DFT results

Task: estimate the DFT-PBEsol result for tetragonal Au1 Ca2 Mg1 (No. 123).
Answer: lowest zone-center optical phonon frequency (negative if imaginary) 30.79 1/cm

Task: estimate the DFT-r2SCAN result for TaVSi2P2 (P4mm) (on the lattice of TaVSi2As2).
Answer: lowest zone-center optical phonon frequency (negative if imaginary) 117.2 1/cm